DFT results

cubic Al<sub>3</sub>GaSb<sub>4</sub> [P-43m] / PET-OMat-S (machine-learned potential) / heat of formation: -0.14 eV atom⁻¹